Q: What does transition-state theory on rev-vdW-DF2//r2SCAN+rVV10 give for the reaction O-H* + HfCp2Me2 → O-Hf(C5H5)2Me* + CH4 (HfCp2Me2 = bis(cyclopentadienyl)dimethylhafnium) on amorphous HfO2 surface with an OH density of 6.7 nm⁻² (lateral cell area 1.19 nm², under 10 Pa of gas) (remark: this method missed its lab check on sticking probabilities; one patch of a glass that a learned potential made)?
A: The Arrhenius activation energy of the reaction from the adsorbed state (250 °C) is 0.67 eV, the log10 of the rate constant of the reaction from the adsorbed state in s⁻¹ (250 °C) is 4.8, the log10 of the reverse rate constant in s⁻¹ (250 °C) is -10.7 and the log10 of the reaction probability per collision (250 °C) is -4.3.

Task: estimate the scalar-relativistic r2SCAN result for the Cl + Te system (two neutral atoms in free space) (head-on impact, CM-frame energies, lowest electronic state obtained) (remark: not checked against measurements).
Answer: distance of closest approach (at 1 eV) 1.840 Å, distance of closest approach (at 3 eV) 1.764 Å, distance of closest approach (at 10 eV) 1.610 Å, distance of closest approach (at 30 eV) 1.401 Å, distance of closest approach (at 100 eV) 1.113 Å and distance of closest approach (at 300 eV) 0.837 Å

Task: estimate the PBEsol on r2SCAN geometries result for Ti on W's site at the top of the slip by 1/2[11-1] on (112) in W in Im-3m (remark: not checked against measurements).
Answer: segregation energy (on the site nearest the fault plane, negative if bound) 0.122 eV

Q: What does PBEsol ΔSCF on r2SCAN+rVV10 geometries give for a Cl atom (bonded to Zn, and to Zn of the surface) of intact adsorbed ZnCl2 on amorphous InGaZnO4 with 6.9 OH per nm² (coverage 0.86 per nm²) (remark: its lab check passed, but had no case like this; one small patch, and a learned potential made the glass; the surface is metastable, as it has a lower form; a bond of the surface opens)?
A: The core-level Cl 2p3/2 binding energy (from the vacuum level of the adsorbate-free surface, calibrated to one measured line) is 203.90 eV.

Task: estimate the HSE06 ΔSCF on r2SCAN geometries result for an O atom (of a hydroxyl; neighbours In at 2.17 Å (which has 5 O), Zn at 2.26 Å (6 O), In at 2.27 Å (5 O); H at 0.971 Å; 0.97 Å from the defect) at interstitial H (charge +1; as a hydroxyl; nearest metals In at 2.5 Å, In at 2.6 Å, Zn at 2.7 Å, In at 2.8 Å and Zn at 2.8 Å) in amorphous indium gallium zinc oxide with an atomic ratio of In:Ga:Zn = 1:1:2 (remark: a learned potential made the glass; without the cell's charged background, about 0.2 eV higher per unit of positive charge).
Answer: core-level O 1s binding-energy shift (relative to its element's mean in the defect-free film) 1.36 eV

Task: estimate the HSE06 (partly with r2SCAN force constants) + Boltzmann transport (3- and 4-phonon and isotope scattering) result for beta-Ga2O3 (at 300 K within the relaxation time approximation).
Answer: phonon mean free path (below which 10% of the heat is carried) 4.8 nm, phonon mean free path (below which 50% of the heat is carried) 75 nm and phonon mean free path (below which 90% of the heat is carried) 780 nm

Q: What does transition-state theory on optB88-vdW//r2SCAN+rVV10 (no better than guessing on published processes) give for the initial uptake of tetrakis(dimethylamido)hafnium after the inhibitor 3-hexyne (100 Pa; a layer with a one-molecule gap in each cell wherever it stays) on clean Mo(110) vs. amorphous HfO2 with 6.7 OH/nm² (precursor partial pressure 10 Pa) (remark: r2SCAN+rVV10 missed its lab check on sticking probabilities; first steps on ideal surfaces, not a film's selectivity; one patch of a glass that a learned potential made; this approach missed its lab check on selectivity; uptake on Mo(110) is rough)?
A: The log10 of the uptake rate on Mo(110) over that on HfO2 (150 °C) is -6.3, the log10 of the uptake rate on Mo(110) over that on HfO2 (250 °C) is -7.1 and the log10 of the uptake rate on Mo(110) over that on HfO2 (350 °C) is -7.5.

Q: What does harmonic transition-state theory on r2SCAN+rVV10//rev-vdW-DF2 give for the reaction Si(CH3)2(OC(CF3)(CHC(CF3)(O)))* → hfac* + Si(CH3)2* on Ir(111) (hfac: hexafluoroacetylacetonate) (remark: the same calculation in rev-vdW-DF2 missed its lab check on barriers)?
A: The log10 of the forward rate constant in s⁻¹ (200 °C) is 5.1, the log10 of the forward rate constant in s⁻¹ (300 °C) is 6.7, the log10 of the forward rate constant in s⁻¹ (400 °C) is 7.8 and the log10 of the backward rate constant in s⁻¹ (300 °C, per site at unit coverages) is 8.0.

Task: estimate the PBE0-D3(BJ)//ωB97X-D3(BJ) result for the gas-phase dissociative ionization e⁻ + HfF4(OMe2) → HfF4 + Me2O⁺ + 2 e⁻ (remark: not checked against measurements).
Answer: thermochemical threshold energy at 0 K 10.40 eV

Task: estimate the harmonic transition-state theory on RPBE//rev-vdW-DF2 result for the reaction cyclo[CH(SiH2)CHCHCHCH]* → (Cp)* + SiH2* on Sc/Si-terminated ScSi(010) (axes c < a < b) (remark: the program warned about an electronic state).
Answer: log10 of the forward rate constant in s⁻¹ (200 °C) 10.2, log10 of the forward rate constant in s⁻¹ (300 °C) 10.7, log10 of the forward rate constant in s⁻¹ (400 °C) 11.0 and log10 of the backward rate constant in s⁻¹ (300 °C, per site at unit coverages) 1.9

Task: estimate the DD-RSH-CAM result for interstitial Cr in 3R-MoS2 in R3m (remark: a lower state may be missing; this method missed its lab check).
Answer: highest stable charge 2 e and lowest stable charge 0.00 e

Task: estimate the HSE06 on r2SCAN geometries result for an O atom (bonded to 3 In and 1 Zn; 3.21 Å from the defect) at an O vacancy holding one H (charge +1; as H on metal; the missing O was bonded to 3 In; nearest metals In at 2.0 Å, In at 2.1 Å, In at 2.2 Å, In at 3.2 Å and Ga at 3.6 Å) in amorphous indium gallium zinc oxide with an atomic ratio of In:Ga:Zn = 3:1:1 (remark: such values missed their lab check; a learned potential made the glass).
Answer: quadrupole coupling C_Q of ¹⁷O 2.18 MHz

Task: estimate the B2GP-PLYP-D3(BJ)//ωB97X-D3(BJ) result for Cl-atom loss on electron ionization of gaseous CClI2 (products: CI2⁺ + Cl + 2 e⁻) (remark: not checked against measurements).
Answer: thermochemical threshold energy at 0 K 11.12 eV

Task: estimate the ωB97M-V//ωB97X-D3(BJ) result for the gas-phase dissociative ionization e⁻ + Ga(OMe)3 → Ga(OMe)2 + OCH3⁺ (rearranged) + 2 e⁻ (remark: not checked against measurements).
Answer: thermochemical threshold energy at 0 K 10.82 eV

Q: What does r2SCAN+rVV10 give for a Cl atom (in BCl2; bonded to B, and to Ru of the surface; one of 2 alike) of reacted BCl3 (split into BCl2 (on Ru) and Cl (on Al and Ru)) on bare, unpassivated (110) RuAl (at a coverage of 1.00/nm²) (remark: other products may be lower)?
A: The bond length Cl-B is 1.87 Å, the bond length Cl-Ru (to the surface) is 2.53 Å and the height above the adsorbate-free surface's top heavy atom is 2.6 Å.

Q: What does r2SCAN+rVV10 give for a surface Al atom (bonded to 6 Ni and 3 Al, and to F of the adsorbate; 0.1 Å above the adsorbate-free surface's top heavy atom) beside reacted WF6 (split into F5W (on Al and Ni) and F (on Al)) on bare, unpassivated (110) NiAl (at a coverage of 1.08/nm²) (remark: other products may be lower)?
A: The shortest bond length Al-Ni is 2.45 Å, the longest bond length Al-Ni is 2.62 Å, the shortest bond length Al-Al is 2.85 Å, the longest bond length Al-Al is 2.94 Å and the bond length Al-F (to the adsorbate) is 1.85 Å.

Q: What does scalar-relativistic Hartree-Fock give for the Ar + Ga system (two neutral atoms in free space) (most stable electronic state found, E = 0 for the dissociated atoms) (remark: not checked against measurements)?
A: The interaction energy (0.5 Å apart) is 1089.7 eV, the interaction energy (0.6 Å apart) is 588.2 eV, the interaction energy (0.7 Å apart) is 338.0 eV, the interaction energy (0.8 Å apart) is 209.8 eV, the interaction energy (0.9 Å apart) is 138.0 eV and the interaction energy (1 Å apart) is 93.71 eV.

Task: estimate the GGA-PBEsol result for Al on Mo's site in a stack of amorphous Al2O3 between Mo(110) electrodes (interface 1, first electrode layer from the oxide, 3 aluminum and 10 molybdenum neighbours, N = 8.9×10¹³ cm⁻²) (remark: one site in one model; not checked against measurements).
Answer: formation energy at the electrode's Fermi level (against fcc Al and bcc Mo) -0.60 eV

Task: estimate the HSE06 ΔSCF on r2SCAN geometries result for an O atom (neighbours In at 2.05 Å (which has 4 O), In at 2.07 Å (4 O), In at 2.14 Å (6 O); 2.45 Å from the defect) at an O vacancy holding one H (charge +1; as H on metal; the missing O was bonded to 2 In and 2 Zn; nearest metals In at 2.1 Å, Zn at 2.2 Å, Zn at 2.6 Å, In at 2.6 Å and Zn at 3.3 Å) in amorphous indium zinc oxide with an atomic In:Zn ratio of 2:1 (remark: not checked against measurements; a learned potential made the glass; without the cell's charged background, about 0.2 eV higher per unit of positive charge).
Answer: core-level O 1s binding-energy shift (relative to its element's mean in the defect-free film) 0.35 eV

Task: estimate the PBEsol + Landauer transport result for MoSi2 (C11b structure) with Mo replaced by Ag at the (112)[1-10] STGB (2.44 at/nm² of solute) (remark: the same calculation in r2SCAN missed its lab check on pure metals' clean boundaries; the functionals differ widely on the added resistance; may not be converged; sensitive to the cell, as the crystal has few channels).
Answer: specific resistance added to the clean boundary's -3.5 fΩ m², specific resistance 10.2 fΩ m², mean electron reflection probability 59.6 % and Landauer conductance per area 0.05837 ×10¹⁵ S/m²

Q: What does RPBE//r2SCAN+rVV10 give for the reaction SiH3CH3(g) → SiH2CH3* + H* (dissociative adsorption) at neighbouring atoms of two dimers in one row (bare Ge and bare Ge) on clean germanium (001) surface with a 2×1 reconstruction (A = 2.56 nm² per surface cell) (remark: not checked against measurements)?
A: The adsorption energy before reaction (negative if bound) is 0.09 eV and the reaction energy (from the separated reactants to the product) is -0.58 eV.

Q: What does HSE give for N at an interstitial site in Al2MgO4 spinel in Fd-3m (remark: a lower state may be missing; the host's gap may be too narrow; this method missed its lab check)?
A: The transition level above valence band (-1/-3) is 5.90 eV and the transition level below conduction band (-1/-3) is 1.28 eV.

Q: What does scalar-relativistic r2SCAN give for the Cs + W system (two neutral atoms in free space) (interaction energy as a fraction of the bare internuclear repulsion, lowest state identified) (remark: not checked against measurements)?
A: The screening function (0.4 Å apart) is 0.0588, the screening function (0.45 Å apart) is 0.0458, the screening function (0.5 Å apart) is 0.0364, the screening function (0.6 Å apart) is 0.0241, the screening function (0.7 Å apart) is 0.0162 and the screening function (0.8 Å apart) is 0.0110.

Q: What does rev-vdW-DF2//r2SCAN+rVV10 give for BCl3 on unpassivated In0.5Ga0.5As(110) (0.69 intact molecules per nm²) (remark: the same calculation in r2SCAN+rVV10 missed its lab check; the alloy is an ordered stand-in)?
A: The adsorption energy (negative if bound) is -1.07 eV.

Task: estimate the r2SCAN on HSE06 geometries result for C at an interstitial site complexed with substitutional C in c-Si (charge -1, spin 1/2, about C2v symmetry, nucleus: Si with 1 C at 1.85 Å and 3 Si at 2.34 to 2.43 Å, 2.77 Å from the atom with the most spin, mean of 2 alike) (remark: the isotropic part lacks core polarization).
Answer: isotropic ²⁹Si hyperfine coupling a -126 MHz and axial ²⁹Si hyperfine coupling b (A∥ = a + 2b) -5.11 MHz

Q: What does ωB97M-V//ωB97X-D3(BJ) give for gaseous NtBu (name: tert-butylnitrene)?
A: The adiabatic electron affinity is 0.28 eV.

Task: estimate the DD-r2SCAN result for Pt incorporated on the Si sublattice in α-quartz SiO2 in P3221 (μ_tot(q = +1) = 1 μB, μ_tot(q = 0) = 2 μB) (remark: the spin is unsure; from an extrapolated curve; such barriers missed their lab check, and real ones can be far lower).
Answer: classical capture barrier from the configuration-coordinate curves (hole capture at charge 0) 0.65 eV

Q: What does HSE give for interstitial C in zinc-blende SiGe in F-43m (an ordered alloy, charge -1, spin 1/2, about Cs symmetry, nucleus: Ge with 4 Si at 2.37 to 2.40 Å, 3.72 Å from the atom with the most spin, mean of 2 alike) (remark: the isotropic part lacks core polarization)?
A: The isotropic ⁷³Ge hyperfine coupling a is -14.1 MHz and the axial ⁷³Ge hyperfine coupling b (A∥ = a + 2b) is -1.23 MHz.

Task: estimate the detailed balance with unit sticking on optB88-vdW//rev-vdW-DF2 result for HN(CH3)2 on Al-terminated gamma-TiAl(110) (remark: the same calculation in rev-vdW-DF2 missed its lab check on binding energies).
Answer: log10 of the desorption rate constant in s⁻¹ (200 °C) 5.2, log10 of the desorption rate constant in s⁻¹ (300 °C) 7.1 and log10 of the desorption rate constant in s⁻¹ (400 °C) 8.5

Q: What does r²SCAN give for an Na atom inserted into amorphous ZrO2 (total charge +1, sample mean over the set of cells) (remark: a learned potential made the glass)?
A: The Bader charge of Na (at the transition state of migration) is 0.84 e, the net spin moment (at the transition state of migration) is 0 μB, the distance from Na to its nearest atom (at the transition state of migration) is 2.03 Å and the strain energy of the glass (at the transition state of migration) is 1.95 eV.

Task: estimate the r2SCAN ΔSCF on r2SCAN+rVV10 geometries result for a C atom (bonded to H and 2 O, and to Si of the surface) of intact adsorbed HCOOH on bare C54-TiSi2(001) (coverage 0.64 per nm²) (remark: its lab check passed, but had no case like this; the thin slab distorts; the surface is metastable, as it has a lower form).
Answer: core-level C 1s binding energy (from the Fermi level, calibrated to one measured line) 287.17 eV

Q: What does r2SCAN-D4//ωB97X-D3(BJ) give for the gas-phase dissociative ionization e⁻ + SiCl3(NEt2) → SiCl3⁺ + NEt2 + 2 e⁻ (remark: not checked against measurements)?
A: The thermochemical threshold energy at 0 K is 11.74 eV.